hydroxylated anatase TiO2(001), with 4.7 terminal OH per nm², surface O atom (bonded to Ti, and to Ti of the adsorbate; accepting an H bond from O; 0.1 Å above the adsorbate-free surface's top heavy atom) beside the adsorbed product of the step O-H* + Ti(NEt2)4 → O-Ti(NEt2)3* + HNEt2, coverage 0.78 per nm²; HSE06 ΔSCF on r2SCAN+rVV10 geometries (remark: its lab check passed, but had no case like this; the real surface's full reconstruction is left out; the product may have lower forms); core-level O 1s binding energy (from the vacuum level of the adsorbate-free surface, calibrated to one measured line) 535.58 eV; core-level O 1s binding-energy shift (relative to the substrate's own line) -0.17 eV
bare (010)-oriented β-Ga2O3 surface, O atom (bonded to C, and to Ga of the surface; O-C 1.25 Å, O-surface Ga 1.98 Å) of intact adsorbed Mo(CO)6, coverage = 0.73/nm2; PBEsol ΔSCF on r2SCAN+rVV10 geometries (remark: its lab check passed, but had no case like this; the surface is metastable, as it has a lower form); core-level O 1s binding energy (from the vacuum level of the adsorbate-free surface, calibrated to one measured line) 538.16 eV; core-level O 1s binding-energy shift (relative to the substrate's own line) 1.74 eV
Ir(111) with a quarter monolayer of O adsorbed at fcc hollows in a (2×2) pattern, surface O atom (bonded to Ir, and to Nb of the adsorbate; 0.7 Å above the adsorbate-free surface's top heavy atom) beside intact adsorbed NbCl5, coverage = 0.98/nm2; PBEsol ΔSCF on r2SCAN+rVV10 geometries (remark: its lab check passed, but had no case like this; partly dissociated, with a bond stretched by over 18%; at best metastable, as a reacted form is lower; a bond of the surface opens); core-level O 1s binding energy (from the Fermi level, calibrated to one measured line) 530.12 eV
α-cristobalite SiO2(101) surface carrying 4.9 Si-H per nm², O atom (bonded to O and Si of the surface) of adsorbed atomic O, coverage = 0.61/nm2; PBEsol ΔSCF on r2SCAN+rVV10 geometries (remark: its lab check passed, but had no case like this; at best metastable, as a reacted form is lower; a bond of the surface opens; less sure, as electrons probably drifted into a level that the hole pulls down); core-level O 1s binding energy (from the vacuum level of the adsorbate-free surface, calibrated to one measured line) 538.75 eV; core-level O 1s binding-energy shift (relative to the substrate's own line) 1.04 eV
surface-hydroxylated (0001) α-Al2O3 (areal density of bridging OH = 15.3 nm⁻²), O atom (in a molecule with no bond to the surface; bonded to H and O; accepting an H bond from O, donating an H bond to O) of intact adsorbed H2O2, coverage = 0.73/nm2; PBEsol ΔSCF on r2SCAN+rVV10 geometries (remark: less sure, as electrons probably drifted into a level that the hole pulls down); core-level O 1s binding energy (from the vacuum level of the adsorbate-free surface, calibrated to one measured line) 538.19 eV; core-level O 1s binding-energy shift (relative to the substrate's own line) 3.85 eV
OH/H2O-terminated GaN(0001) (3:1, one adsorbate on each top Ga atom), surface O atom (bonded to H and Ga; accepting 2 H bonds from O, donating an H bond to F; 0.1 Å below the adsorbate-free surface's top heavy atom) beside reacted MoF6 (turned into F6MoO (with O from the slab, on Ga)), coverage = 0.95/nm2; r2SCAN ΔSCF on r2SCAN+rVV10 geometries (remark: its lab check passed, but had no case like this; the slab has an unscreened polarization field; the surface is metastable, as it has a lower form; the slab's own field lowers the top's lines by roughly 0.2 eV against the substrate's; other products may be lower); core-level O 1s binding energy (from the vacuum level of the adsorbate-free surface, calibrated to one measured line) 536.14 eV
bare Si(111), with adatoms and rest atoms (2×2), O atom (in ClMoO2; bonded to Mo, and to Si of the surface; one of 2 alike) of reacted MoO2Cl2 (split into ClMoO2 (on Si) and Cl (on Si)), coverage = 0.65/nm2; PBEsol ΔSCF on r2SCAN+rVV10 geometries (remark: its lab check passed, but had no case like this; the real surface's full reconstruction is left out; other products may be lower; less sure, as electrons probably drifted into a level that the hole pulls down); core-level O 1s binding energy (from the vacuum level of the adsorbate-free surface, calibrated to one measured line) 535.75 eV
hydroxylated m-ZrO2(-111) slab with 4.5 bridge-bonded OH per nm² of surface, surface O atom (bonded to H and Zr, and to Zr of the adsorbate; 0.4 Å above the adsorbate-free surface's top heavy atom) beside the adsorbed product of the step O-H* + ZrBr4 → O-ZrBr3* + HBr, coverage = 0.75/nm2; HSE06 ΔSCF on r2SCAN+rVV10 geometries (remark: its lab check passed, but had no case like this; the product may have lower forms); core-level O 1s binding energy (from the vacuum level of the adsorbate-free surface, calibrated to one measured line) 536.35 eV; core-level O 1s binding-energy shift (relative to the substrate's own line) 1.72 eV
bare Ni(111) surface, O atom (in CO; bonded to C) of the adsorbed product of the step CoCp(CO)2 → Co(C5H5)(CO)* + CO*, coverage = 1.20/nm2; r2SCAN ΔSCF on r2SCAN+rVV10 geometries (remark: its lab check passed, but had no case like this; the product may have lower forms); core-level O 1s binding energy (from the Fermi level, calibrated to one measured line) 530.77 eV
hydroxylated m-HfO2(001) slab with 7.6 bridge-bonded OH per nm² of surface, surface O atom (bonded to H and Hf, and to Zr of the adsorbate; 0.4 Å above the adsorbate-free surface's top heavy atom) beside reacted Zr(NMe2)4 (turned into C8H26N4Zr (with H2 from the slab, on O)), coverage = 0.95/nm2; HSE06 ΔSCF on r2SCAN+rVV10 geometries (remark: its lab check passed, but had no case like this; other products may be lower); core-level O 1s binding energy (from the vacuum level of the adsorbate-free surface, calibrated to one measured line) 536.74 eV; core-level O 1s binding-energy shift (relative to the substrate's own line) 1.43 eV
clean (100) surface of germanium with p(2×2) ordering of buckled dimers, O atom (bonded to 2 H, and to Ge of the surface) of intact adsorbed H2O, coverage = 0.78/nm2; r2SCAN ΔSCF on r2SCAN+rVV10 geometries; core-level O 1s binding energy (from the vacuum level of the adsorbate-free surface, calibrated to one measured line) 539.10 eV
fluorinated wurtzite ZnO(10-10) (F coverage 11.9 nm⁻²), O atom (bonded to Mo, and to Zn of the surface; one of 2 alike) of intact adsorbed MoO2Cl2, coverage = 0.75/nm2; PBEsol ΔSCF on r2SCAN+rVV10 geometries (remark: its lab check passed, but had no case like this; the surface is metastable, as it has a lower form; partly dissociated, with a bond stretched by over 18%; at best metastable, as a reacted form is lower; a bond of the surface opens); core-level O 1s binding energy (from the vacuum level of the adsorbate-free surface, calibrated to one measured line) 537.47 eV; core-level O 1s binding-energy shift (relative to the substrate's own line) 0.28 eV